- Au1 Cl2 I1 K2 Rb2 [P2/m]: DFT (PBEsol) (remark: doubtful) hole mass (harmonic mean over directions) 1.545 m_e
- VPb2Cl6 [C2/m]: LDA+U hole mass (harmonic mean over directions) 1.872 m_e, largest spin moment on one atom 2.674 μB
- Mg2 Se3 Te1 Zn2 [R3m]: mTASK hole mass (harmonic mean over directions) 0.371 m_e
- Ag1 La1 Se3 Sr1 [Cmcm]: DFT (PBEsol) hole mass (harmonic mean over directions) 0.492 m_e
- Be2ZnCdS4 [Pm]: optPBE-vdW (remark: doubtful) hole mass (harmonic mean over directions) 0.905 m_e
- Ag2 I6 K1 La1 [R3]: PBEsol+D3(BJ) (remark: doubtful) hole mass (harmonic mean over directions) 0.999 m_e
- Li1 Na1 Ra1 Se4 Sn1 [I-4]: r2SCAN+D3(BJ) hole mass (harmonic mean over directions) 1.146 m_e, highest zone-centre vibration of the computed cell 328.0 cm⁻¹, energy of mixing from Li2RaSnSe4 and Na2RaSnSe4 in the I-42m structure -9.515 meV/atom
- Ba1 Mg2 P4 Sr3 [Cm]: r2SCAN+D3(BJ) hole mass (harmonic mean over directions) 0.605 m_e
- Ge1 In2 O7 Si1 [Imma]: DFT (PBEsol) (remark: doubtful) hole mass (harmonic mean over directions) 4.448 m_e
- Ca1 Cd2 Se4 Zn1 [R3m]: DFT (PBEsol) hole mass (harmonic mean over directions) 0.445 m_e
- Ge1 N1 O2 Y1 [Imma]: mBJ hole mass (harmonic mean over directions) 0.936 m_e
- Lu3 N2 O3 Sc1 [Cm]: r2SCAN meta-GGA hole mass (harmonic mean over directions) 2.698 m_e, highest zone-centre vibration of the computed cell 728.0 cm⁻¹, energy of mixing from Lu4N2O3 and Sc4N2O3 in the C2/m structure 3.873 meV/atom